DFT results

| formula | system | method | remark | result |
|---|---|---|---|---|
| clean amorphous HfO<sub>2</sub> | HfCl4 adsorbed on a full inhibitor layer of aniline (bound by aniline → C6H6N* + H*; 1.7 per nm²), 1.19 nm² cell | HSE06-D3(BJ)//r²SCAN+rVV10 | not checked against measurements; one patch of a glass that a learned potential made | adsorption energy for molecular (undissociated) adsorption, negative if favorable -2.65 eV |
| clean (100) surface of TiN | reaction RuO4 → RuO3* + O* at a full inhibitor layer of 1,2,4-triazole (bound by triazole → C2H2N3* + ½ H2; 5.6 per nm²), 1.78 nm² cell, gas at 10 Pa | transition-state theory on r²SCAN+rVV10 | not checked against measurements; from a constrained structure, not a true saddle; the top may be a constrained point on the way into the layer; with estimated vibrations | log10 of the net turnover frequency in s⁻¹ at 250 °C, neglecting competing reactions -5.7; log10 of the net turnover frequency in s⁻¹ at 350 °C, neglecting competing reactions -4.8 |
| bare W(110) | reaction C8H18O3P* + H2O → OctPO3H2 + OH* at a full inhibitor layer of octylphosphonic acid (bound by OctPO3H2 → PC8H18O3* + ½ H2; 5.4 per nm²), 1.48 nm² cell, gas at 10 Pa | transition-state theory on optB88-vdW//r²SCAN+rVV10 | r2SCAN+rVV10 missed its lab check on layers' densities and losses; the loss may only thin the layer; with estimated vibrations | log10 of the net turnover frequency in s⁻¹ at 150 °C, neglecting competing reactions -19.0; log10 of the net turnover frequency in s⁻¹ at 250 °C, neglecting competing reactions -13.1; log10 of the net turnover frequency in s⁻¹ at 350 °C, neglecting competing reactions -9.1; log10 of the net turnover frequency in s⁻¹ at 450 °C, neglecting competing reactions -6.3 |
| a-SiO<sub>2</sub> with a surface OH coverage of 4.1 per nm² | (ethylcyclopentadienyl)(pyrrolyl)ruthenium adsorbed on a full inhibitor layer of (dimethylamino)trimethylsilane (bound by SiMe3(NMe2) + H* → SiC3H9* + C2H7N; 2.8 per nm²), 1.45 nm² cell | rev-vdW-DF2//r²SCAN+rVV10 | not checked against measurements; one patch of a glass that a learned potential made; the slab has a lower form | adsorption energy for molecular (undissociated) adsorption, negative if favorable -0.54 eV |